Task: estimate the Stillinger-Weber (force field) result for the (110) surface of zinc-blende CdS (F4̄3m, no. 216) (12.5 Å thin film).
Answer: surface energy γ 0.92 J m⁻²

Task: estimate the PBEsol result for the (001) surface of rock-salt ScN (Fm-3m) (15.8 Å film) (remark: doubtful: it includes the strain energy of another functional's geometry).
Answer: surface energy γ 1.38 J m⁻²

Q: What does PBEsol give for the (010) surface of Cu₅Ni (C2/m, no. 12) (7.5 Å thin film)?
A: The surface energy γ is 1.96 J m⁻².

Task: estimate the PBE result for the (010) surface of Ag₂GeS₃ (Cmc2₁, no. 36) (3.5 Å thin film).
Answer: surface energy γ 0.17 J m⁻²

Task: estimate the PBE result for the (11-20) surface of InGa2Sb2As (P3m1) (4.3 Å film) (remark: doubtful: it includes the strain energy of another functional's geometry).
Answer: surface energy γ 0.32 J m⁻²

Task: estimate the PBEsol result for the (110) surface of CsCl-type RuSi (Pm3̄m, no. 221) (4.1 Å thin film).
Answer: surface energy γ 2.09 J m⁻²

Q: What does PBE give for the (110) surface of periclase (MgO) (18.0 Å thin film)?
A: The surface energy γ is 2.14 J m⁻².
When MgO (Fm-3m) is measured, the mean surface energy is 1.2 J/m² (approximate experimental value).

Q: What does r2SCAN give for the (010) surface of LaAsTe (Pnma) (4.1 Å film)?
A: The surface energy γ is 0.69 J m⁻².

Q: What does RPBE give for the (101̄0) surface of Mn₃CdTe₄ (P3̄m1, no. 164) (7.3 Å thin film) (remark: not the ground state; doubtful: it includes the strain energy of another functional's geometry)?
A: The surface energy γ is 0.29 J m⁻².

Q: What does PBEsol give for the (101̄0) surface of palladosilicide (Pd₂Si) (5.6 Å thin film) (remark: doubtful: it includes the strain energy of another functional's geometry)?
A: The surface energy γ is 1.90 J m⁻².

Q: What does PBE give for the (001) surface of FeB-type TiSi (10.0 Å thin film)?
A: The surface energy γ is 2.43 J m⁻².

Task: estimate the MACE-MPA-0 (machine-learned potential) result for the (110) surface of CsCl-type MnNi (8.1 Å thin film).
Answer: surface energy γ 1.70 J m⁻²